Simulation summary

r2SCAN+rVV10 gives a vacancy on an O site near the interface of SiO2 with polar-face 4H-SiC (structure model 3) (1.9 Å into the amorphous SiO2 from interface 1, the Si face, (0001), of 4H-SiC against SiO2, total charge 0, reaction: Si-Si + H2 → Si-H + H-Si) (remark: one path at one site in one model; not checked against measurements) an ETS − EFS of 2.59 eV.
PBEsol gives the band of the C-C stretch of CH3 bonded to C (the lower in wavenumber of 2 such; 3 modes per cell) at the reacting site after the step O-H* + Hf(OiPr)4 → O-Hf(OiPr)3* + iPrOH on (101)-oriented alpha-cristobalite SiO2 with 4.9 Q3 Si-OH surface sites per nm² (1.6 nm² cell) (remark: not checked against measurements; another conformer than in r2SCAN+rVV10; the product may have lower forms) an IIR per cell (E ⊥ surface) of 5.6 km/mol.
r2SCAN molecular dynamics gives the recoil ejection of HfCl from the surface of a-HfO2 with OH at 6.7 per nm², then chlorine-substituted (Cl for OH, 0.8 per nm²) (kick along the outward normal to the group HfCl as a whole, which has 6 Hf-O bonds to the surface and whose Hf lies 2.19 Å below the highest atom, 1.19 nm² cell at 0 K, one trajectory after a recoil of 14.72 eV, the departing fragment being the kicked atoms with any ligands that hung on them, less any that have broken away) (remark: may be off, as the trajectory didn't conserve energy well; a learned potential made the glass) a sum of the atomic-sphere magnetic moments of the departing fragment at 148.58 fs of 0.00 μ_B, a sum of the atomic-sphere magnetic moments of the departing fragment at 185.18 fs of 0.00 μ_B, a sum of the atomic-sphere magnetic moments of the departing fragment at 217.18 fs of 0.00 μ_B, a sum of the atomic-sphere magnetic moments of the departing fragment at 251.39 fs of 0.00 μ_B and a sum of the atomic-sphere magnetic moments of the departing fragment at 287.3 fs of 0.00 μ_B.
HSE06 gives an O vacancy in amorphous In-Hf oxide (In:Hf = 5:1) (20 sampled sites that can trap electrons, Fermi level at the conduction band minimum) (remark: a learned potential made the glass; not checked against measurements) a percentage of sites with q = +2 as the lowest-energy charge state of 85 % and a percentage of sites with q = 0 as the lowest-energy charge state of 15 %.
PBEsol on HSE06 geometries gives interstitial H (charge -1; 7.4 Å into the Si from the interface; nearest its centre are H at 0.0 Å, Si at 1.7 Å and Si at 2.3 Å) in a stack of Si4O5N2/Si(001) interface (remark: atoms' shifts narrowly missed their lab check; one small model of the interface) an initial-state shift in the 2p binding energy of one silicon atom caused by the defect centered 1.7 Å away of -0.43 eV, an initial-state shift in the 2p binding energy of one silicon atom caused by the defect centered 2.3 Å away of -0.34 eV, an initial-state shift in the 2p binding energy of one silicon atom caused by the defect centered 2.5 Å away of -0.33 eV, a defect-induced Si 2p core-level binding energy shift (initial-state approximation, single atom at 2.6 Å from the defect centre, lower-valued of 2 groups there) of -0.51 eV, a defect-induced Si 2p XPS binding energy shift in the initial-state approximation for the one atom of the higher-valued of 2 types located 2.6 Å from the center of the defect of -0.33 eV and an average initial-state Si 2p BE shift due to the defect for 2 atoms 2.7 Å from its center of -0.47 eV.
r2SCAN+rVV10 gives an unsupported w-ZnO(10-10) film (P6_3mc, 6 cation layers) (2×1 cell, bare, doped with 2 N for O and 1 O vacancy per 34 Å² cell, dopants in the second cation layer) (remark: this method missed its lab check; unsure, as the film's gap is nearly or fully closed in r2SCAN+rVV10 with the dopants in the middle) a dopant E_seg vs. mid-film position (favorable if negative) of -0.235 eV per N.
LAK on r2SCAN geometries gives an O atom (bonded to 3 Ga at 1.84 to 1.90 Å) in amorphous In-Ga-Zn oxide (In:Ga:Zn = 2:3:1) (defect-free, quenched sample 7) (remark: such values missed their lab check; a learned potential made the glass) an electric quadrupole coupling constant C_Q of the O-17 nucleus of 5.62 MHz.
r2SCAN gives a Ga atom (bonded to 4 O; 3.80 Å from the defect) at an O vacancy holding two H (charge +2; as one H on metal and a hydroxyl; the missing O was bonded to 2 Ga and 1 Zn; nearest metals Ga at 1.8 Å, Zn at 2.2 Å, Ga at 2.9 Å, Zn at 3.1 Å and Ga at 3.2 Å) in amorphous Ga-Zn oxide (Ga:Zn = 1:1) (remark: not checked against measurements; a learned potential made the glass; without the cell's charged background, about 0.2 eV higher per unit of positive charge; with the core hole its sign may differ) an initial-state chemical shift of the Ga 1s binding energy from its mean in the defect-free film of -0.19 eV and a defect-induced initial-state shift in the Ga 1s binding energy of the same atom of 0.03 eV.
DD-r2SCAN predicts that interstitial N in HfZrO4 in Pc (net spin 0 μB at charge -1 and 1 μB at charge -2) (remark: one charge is never the lowest (negative U); from an extrapolated curve; such values missed their lab check) has a Franck–Condon relaxation energy in charge state -2 after a vertical transition from charge state -1 of 3.14 eV and a HR factor, q = -2, starting at the q = -1 geometry of 67.
PBE0-D4//rev-vdW-DF2 gives gaseous Zn2(S2CNEt2)4 in the saturated vapor over solid Zn2(S2CNEt2)4 (molecular crystal, space group P21/c, 2 formula units per primitive cell) (remark: the same calculation in rev-vdW-DF2 missed its lab check on differences between like compounds; melting and decomposition are ignored; this method overstates metal-organics' vapor pressures, on average over tenfold) a mole fraction in the saturated vapor at a total pressure of 1 Torr of 3.5e-05.
DD-r2SCAN predicts that a H_i center in cubic boron monoarsenide in F-43m (net spin 0 μB at charge +1 and 1 μB at charge 0) (remark: such barriers missed their lab check, and real ones can be far lower) has a Marcus barrier for electron capture in charge state +1 of 1.26 eV, a classical barrier to hole trapping by the defect in charge state 0, from configuration-coordinate curves of 0.50 eV and a hole capture barrier from Marcus theory (initial charge state 0) of 0.14 eV.
r2SCAN gives an In atom (bonded to 6 O; 3.10 Å from the defect) at interstitial H (charge -1; as a hydroxyl; nearest metals Ga at 2.3 Å, Ga at 2.5 Å, Ga at 2.5 Å, Ga at 2.6 Å and Ga at 2.7 Å) in amorphous InGaZnO_x (In/Ga/Zn molar ratio 1/4/1) (remark: such values missed their lab check, which had only other elements; a learned potential made the glass; it may ionize in a larger cell; metals trap two of the electrons, and in HSE06 such forms are almost never as stable as charge +1) a ¹¹⁵In NQCC (C_Q) of -84 MHz and an EFG asymmetry parameter η of 0.87.
harmonic transition-state theory on optB88-vdW//rev-vdW-DF2 predicts that the elementary step Ir(acac)(CO)2* → Ir(CH3C(O)CC(CH3)O)(CO)2* + H* on Al-precovered Ir(111) (11.2 Al/nm²) (1.61 nm² cell, acac: acetylacetonate) (remark: the same calculation in rev-vdW-DF2 missed its lab check on clean surfaces' barriers; the barrier may be far too high, as the path may not begin at the reactant's lowest pose; the surface itself rearranges; the search may have missed a lower arrangement of the layer; the barrier may be too low, as DFT didn't follow the whole path; may be too fast, as any rise to the separated fragments isn't counted) has a log10 of the reaction probability per incident gas molecule at 300 °C of 0.0.
r2SCAN molecular dynamics predicts that the recoil ejection of F from the surface of F-modified Ge(100) (7.8 F atoms/nm² added to the clean p(2×2) buckled-dimer surface) (kick along the outward normal to the F atom, which has 1 F-Ge bond to the surface and is outermost, 1.28 nm² cell at 0 K, one trajectory after a recoil of 5.425 eV) has a largest force drawing F back toward the surface of 3.95 eV/Å, a vertical distance risen by F at the point of strongest force of 0.44 angstrom, an emission angle with respect to the normal at the moment the fluorine escapes the surface of 6 deg, an in-plane kinetic energy of F on leaving the surface of 0.01 eV, an E_kin of the slab at the instant the ejected F clears the surface of 0.23 eV and a maximum atomic displacement in the slab as the F atom clears the surface of 0.43 angstrom.
HSE06 ΔSCF predicts that an O atom (bonded to 3 Al at 1.76 to 1.90 Å; 2.6 Å from the defect's centre; 3.0 Å into the amorphous Al2O3 from the interface) at interstitial H (charge -1; 3.1 Å into the amorphous Al2O3 from the interface) in a stack of amorphous Al2O3 capped with amorphous ZrO2 (remark: atoms' shifts narrowly missed their lab check; one small model of the interface; includes a wider rearrangement of the stack) has an O 1s core-level shift (CLS) referenced to the same atom in the defect-free cell of -0.67 eV.
PBEsol on HSE06 geometries predicts that the Ga_Si–Mn_i complex in diamond cubic elemental silicon (charge 0, spin 2, about Cs symmetry, nucleus: Si with 4 Si at 2.36 to 2.42 Å and 1 Mn at 2.74 Å, 2.74 Å from the atom with the most spin) (remark: the isotropic part lacks core polarization) has a ²⁹Si isotropic hf coupling (Axx + Ayy + Azz)/3 of -2.69 MHz and an anisotropic ²⁹Si hyperfine constant b (A∥ = a + 2b) of -1.76 MHz.
LAK with a full core hole on r2SCAN geometries gives the O atom (of those within 4 Å) whose 1s level changes most at an O vacancy (charge 0) in amorphous In-Ga-Zn oxide (In:Ga:Zn = 1:1:2) (remark: such values missed their lab check; a learned potential made the glass; some sites may ionize in a larger cell; some sites aren't minima in HSE06; some sites include a lasting rearrangement of the glass) an average defect-induced shift in the absorption onset of the O K edge, same atom with and without the defect, for the 3 absorbing sites bonded to 1 In, 1 Ga and 1 Zn of -0.01 eV, an average defect-induced shift in the absorption onset of the O K edge, same atom with and without the defect, for the 7 absorbing sites bonded to 1 In, 1 Ga and 2 Zn of -0.12 eV, a mean shift of the O K-edge absorption onset for the 3 sites coordinated by 1 In and 3 Zn, relative to the same atom in the defect-free structure of -0.17 eV, a 32-site average of the O K-edge NEXAFS centroid shift with respect to the same atom in the defect-free cell of 0.00 eV, a ΔE_centroid (O K-edge XAS, same atom with defect minus without, min over 32 sites) of -0.37 eV and an O K-edge XANES centroid shift vs. the same atom without the defect (max of 32 sites) of 0.65 eV.
ωB97X-D3(BJ) predicts that the complex of SnH3(CH3) with AlH2(CH3) formed when SnH2(CH3)2 and AlH3 exchange ligands in the gas phase (singlet) has an entropy change from the isolated reactants at 298 K and 1 bar of -127.0 J/(mol K), a tin–aluminum interatomic distance for the additional bond joining the reactants of 3.11 angstrom, a Mayer bond order of the extra tin–aluminum bond connecting the two reactant fragments of 0.20 and a sum of Hirshfeld charges on the atoms of the first reactant of 0.05 e.
HSE06 predicts that interstitial Fe in alpha-Al2O3 in R-3c (net spin 3 μB at charge +1 and 2 μB at charge 0) (remark: such barriers missed their lab check, and real ones can be far lower) has a classical electron capture barrier at charge +1 from the configuration coordinate diagram of 0.01 eV and a Marcus barrier for electron capture in charge state +1 of 0.00 eV.
LDA on r2SCAN+rVV10 geometries gives an isolated (0001)-oriented La2O3 film with 6 cation layers, taken from the hexagonal P-3m1 structure (indexed on a 3.9 × 3.9 × 6.1 Å cell, 2×2 cell, bare, doped with 1 Lu for La per 53 Å² cell, dopants in the outermost cation layer) (remark: the same calculation in r2SCAN+rVV10 missed its lab check) a segregation energy of lutetium relative to the middle of the film, negative if favourable of 0.406 eV per Lu.
harmonic transition-state theory on RPBE//rev-vdW-DF2 gives the dissociation of adsorbed RuO4 into adsorbed RuO3 and O on the Al/Ru-terminated RuAl(110) surface (remark: it probably has a faster way to split; further bonds break past the saddle) a log10(k1/s⁻¹), forward step, T = 200 °C of 11.0, a log10(k1/s⁻¹), forward step, T = 300 °C of 11.4, a log10(k1/s⁻¹), forward step, T = 400 °C of 11.8, a common logarithm of the rate constant of the back reaction in s⁻¹ per site, at 300 °C and unit coverages of 6.3 and a log10 of the reaction probability per incident gas molecule at 300 °C of 0.0.
optB88-vdW//rev-vdW-DF2 predicts that Cu(dmap)2 adsorbed on Al/Cu-terminated θ-CuAl2(101) (dmap: 1-dimethylamino-2-propoxide) (remark: the same calculation in rev-vdW-DF2 missed its lab check; a bond is so stretched that an adsorbate may be little more than its pieces; some starts fell apart, so it may be short-lived) has an adsorption energy ΔE_ads (exothermic negative) of -4.36 eV and a ΔEf (vs. Cu(s), CH4(g), H2O(g), NH3(g), H2(g)) of 5.93 eV.
transition-state theory on PBEsol with r2SCAN+rVV10's prefactor gives a single Co adatom on two layers of pseudomorphic Zn on Cu(111) (remark: not checked against measurements; the added element's arrangement is assumed) a hopping rate per path in the easiest direction at 25 °C of 3e+09 s⁻¹, a hopping rate per path in the easiest direction at 100 °C of 1.1e+10 s⁻¹ and a hopping rate per path in the easiest direction at 250 °C of 5.1e+10 s⁻¹.
DD-r2SCAN gives the S_C–H_i complex in 4H-carborundum (on the quasi-cubic site of C, net spin 0 μB at charge +3 and 1 μB at charge +2) (remark: a lower electronic state was found; it has rearranged away from the named sites; one charge is never the lowest (negative U); the pair isn't bound at some charges; such values missed their lab check) a Franck–Condon relaxation energy in charge state +3 after a vertical transition from charge state +2 of 2.70 eV.
rev-vdW-DF2 gives an antiparallel bilayer of GaSe-type InS in AbbA BaaB stacking (sites lettered from the bottom, anions in capitals) (remark: not checked against measurements) a VBM relative to the vacuum level above of -6.324 eV and a CBM energy referenced to the top-surface vacuum level of -5.017 eV.
ωB97M-V/SMD//B3LYP-D4 predicts that the second transition structure for H2O2 oxidation of the Al-Sb bond in water, AlCl2(H2O)-SbH2 cluster representing AlSb (3 further explicit waters, etchant at 1 mol/L, multistep oxidation; at this point: Sb-O forms, Al-Sb breaks, O-O breaks and H transfer) has a Wiberg bond index (WBI) for the Al-Sb bond to the departing group of 0.71, an IAO partial charge of the central Al of 0.96 e and an IAO partial charge of the leaving antimony atom of -0.04 e.
PBEsol predicts that the band of the N-H stretch of weakly hydrogen-bonded NH bonded to three Al (2 modes per cell) at the reacting site before the step O-H* + MoO2Cl2 → O-MoO2Cl* + HCl on saturated AlN(10-10) with one Al–OH bond per topmost Al and one N–H bond per topmost N (0.9 nm² cell) has an average bond length for the stretching mode of 1.041 angstrom.
r2SCAN predicts that an O atom (bonded to 1 In and 2 Ga; 3.44 Å from the defect) at interstitial H (charge +1; as a hydroxyl; nearest metals Ga at 2.4 Å, Ga at 2.5 Å, In at 2.5 Å, Ga at 2.6 Å and In at 2.8 Å) in a-In-Ga-O (cation ratio In:Ga = 1:2) (remark: such values missed their lab check; a learned potential made the glass) has an electric quadrupole coupling constant C_Q of the O-17 nucleus of -4.96 MHz and an EFG asymmetry parameter η of 0.77.
HSE06 predicts that a Si vacancy near the interface of Al2O3 on Si(001) (8.6 Å into the Si from interface 2, the lower (001) face of Si against Al2O3, at a site bonded to 4 Si) (remark: one site in one model; one charge is only metastable; a nearby site is lower; a lower state of another sort isn't counted; not converged with the cell's size; this method missed its lab check) has an Et − Ev (-2/-3), Si of 1.35 eV, an EC − Et (-2/-3, Si) of -0.22 eV, a -2/-3 CTL referenced to the VBM of amorphous Al2O3 of 4.75 eV and a depth of the (-2/-3) defect level below the conduction band edge of amorphous Al2O3 of 0.69 eV.
DD-PBE0 on HSE06 geometries predicts that the Ga_Zr–V_O complex in monoclinic zirconium(IV) oxide in P21/c (charge 0, spin 1/2, on the O site with 3 Zr at a mean 2.09 Å, about C1 symmetry, nucleus: Zr with 7 O at 2.06 to 2.29 Å, 3.4 Å from the atom with the most spin) (remark: hardly checked against measurements for such a metal; this charge is never the stable one; the orbital term is left out, and may be large; the isotropic part lacks core polarization) has a ⁹¹Zr dipolar hyperfine term T (A∥ = a_iso + 2T) of 0.39 MHz.
RPBE//rev-vdW-DF2 gives the reaction TaCp2(NH)* → TaCp(NH)* + (Cp)* on N-terminated ε-TaN(10-11) (remark: the barrier may be far too high, as the path may not begin at the reactant's lowest pose; an earlier saddle may be higher) an energy barrier for the surface reaction from the adsorbed initial state of 0.26 eV.
LAK on r2SCAN geometries predicts that an O atom (bonded to 2 In and 1 Ga at 1.95 to 2.18 Å) in a-In-Ga-O (cation ratio In:Ga = 1:1) (defect-free, quenched sample 5) (remark: such values missed their lab check; a learned potential made the glass) has an electric quadrupole coupling constant C_Q of the O-17 nucleus of 1.73 MHz.